Simulation summary

Formula	Symmetry	Method	net magnetization [μB per atom]
Sc2O2Te	P21/m	DFT (r2SCAN)	0.00
Ag4Ni3O8	C2/m	r2SCAN+U	0.00
HfMn	Pm-3m	DFT (r2SCAN)	1.19
BiRu3IrTe3Se4	R3	optB86b-vdW	0.00
ZnWNF5	P4	r2SCANh	0.00
Zr5Al2SiN	C2/m	DFT (r2SCAN)	0.00
Mg2CdTe3	Imm2	r2SCAN+rVV10	0.00
Ca2ReAgH6	Fm-3m	DFT (r2SCAN)	0.00